Calculated properties

MgTe (#225) / r²SCAN+rVV10 / D$_{calc}$ 4.85 g/cm³ / formation energy with respect to competing phases 36 meV/atom / cohesive energy 3.15 eV/atom; vs observed: MgTe (phase not stated): cohesive energy 2.86 eV per atom (heats of formation); MgTe (wurtzite, P63mc): density 3.85 g/cm³
beta-GaSe (#194) / vdW-DF-cx / D$_{calc}$ 5.06 g/cm³ / formation energy with respect to competing phases -67 meV/atom; vs observed: density 5.03 g/cm³ (hexagonal)
La$_2$SiTe (#166) / r²SCAN+rVV10 / D$_{calc}$ 5.55 g/cm³ / formation energy with respect to competing phases 28 meV/atom / cohesive energy 5.30 eV/atom / total DOS at the Fermi energy 0.10 per eV per atom
SnRhPa (#216) / DFT (PBEsol) / D$_{calc}$ 10.89 g/cm³
VHfSi (#139) / r2SCAN meta-GGA / D$_{calc}$ 8.99 g/cm³ / formation energy with respect to competing phases 20 meV/atom / cohesive energy 6.00 eV/atom / total DOS at the Fermi energy 0.46 per eV per atom
TiIrSn4 (P4/nbm) / DFT (PBEsol) / D$_{calc}$ 9.68 g/cm³ / total DOS at the Fermi energy 0.78 per eV per atom
InIrTi$_6$ (#200) / r2SCAN meta-GGA / D$_{calc}$ 7.42 g/cm³ / formation energy with respect to competing phases 45 meV/atom / cohesive energy 5.06 eV/atom / total DOS at the Fermi energy 1.20 per eV per atom
CoSi (#191) / r2SCAN meta-GGA / D$_{calc}$ 5.90 g/cm³ / formation energy with respect to competing phases 172 meV/atom / cohesive energy 5.00 eV/atom / total DOS at the Fermi energy 0.28 per eV per atom; vs observed: CoSi (P213): density 6.56 g/cm³ (300 K)
Ga$_2$SiO$_5$ (#11) / r2SCAN meta-GGA / D$_{calc}$ 4.33 g/cm³ / formation energy with respect to competing phases 25 meV/atom / cohesive energy 5.48 eV/atom
CuI (#63) / r²SCAN+rVV10 / D$_{calc}$ 5.55 g/cm³ / formation energy with respect to competing phases 49 meV/atom / cohesive energy 2.94 eV/atom; vs observed: CuI (F-43m): cohesive energy 2.65 eV per atom; CuI (marshite, F-43m): density 5.63 g/cm³
PtRh$_3$Lu$_2$ (#166) / DFT (PBEsol) / D$_{calc}$ 13.95 g/cm³ / total DOS at the Fermi energy 0.71 per eV per atom
Sr2MgTeO6 (I4/m) / r2SCAN meta-GGA / D$_{calc}$ 5.65 g/cm³ / formation energy with respect to competing phases -64 meV/atom / cohesive energy 5.01 eV/atom
CsScI3 (P63/mmc) / r2SCAN meta-GGA / D$_{calc}$ 4.44 g/cm³ / cohesive energy 3.23 eV/atom
KSn2SbTe4 (P2/m), no spin / r²SCAN+rVV10 / D$_{calc}$ 5.78 g/cm³ / cohesive energy 2.96 eV/atom / total DOS at the Fermi energy 0.193 per eV per atom
Mg$_{17}$Ca$_2$ (#166) / DFT (PBEsol) / D$_{calc}$ 1.75 g/cm³ / total DOS at the Fermi energy 0.47 per eV per atom
BaTeSe$_6$ (#148) / r²SCAN+rVV10 / D$_{calc}$ 5.49 g/cm³ / cohesive energy 3.15 eV/atom / total DOS at the Fermi energy 0.039 per eV per atom
zinc blende TcN / r²SCAN+rVV10 / D$_{calc}$ 7.92 g/cm³ / formation energy with respect to competing phases 172 meV/atom / cohesive energy 5.76 eV/atom / total DOS at the Fermi energy 0.43 per eV per atom
Ca2InN (Cmcm) / r2SCAN meta-GGA / D$_{calc}$ 3.95 g/cm³ / formation energy with respect to competing phases -21 meV/atom / cohesive energy 3.68 eV/atom / total DOS at the Fermi energy 0.28 per eV per atom; vs observed: Ca2InN (orthorhombic): density 3.915 g/cm³ (single crystal, 160 K, X-ray density from lattice parameters)
CuAg$_2$BaTe$_3$ (#12) / DFT (PBEsol) / D$_{calc}$ 7.32 g/cm³ / total DOS at the Fermi energy 0.09 per eV per atom
SbAs$_3$S$_6$ (#7) / r²SCAN+rVV10 / D$_{calc}$ 3.68 g/cm³ / formation energy with respect to competing phases 13 meV/atom / cohesive energy 3.24 eV/atom
Zr$_2$MgSc (#99) / r2SCAN meta-GGA / D$_{calc}$ 4.48 g/cm³ / cohesive energy 4.27 eV/atom / total DOS at the Fermi energy 1.106 per eV per atom
TiPr$_3$Sb$_5$ (#193) / r²SCAN+rVV10 / D$_{calc}$ 7.38 g/cm³ / formation energy with respect to competing phases 25 meV/atom / total DOS at the Fermi energy 0.35 per eV per atom
HgPt$_5$As (#123) / r²SCAN+rVV10 / D$_{calc}$ 18.15 g/cm³ / cohesive energy 5.06 eV/atom / total DOS at the Fermi energy 0.395 per eV per atom
BaGeF$_6$ (#166) / r²SCAN+rVV10 / D$_{calc}$ 4.97 g/cm³ / formation energy with respect to competing phases -125 meV/atom / cohesive energy 4.87 eV/atom; vs observed: density 4.56 g/cm³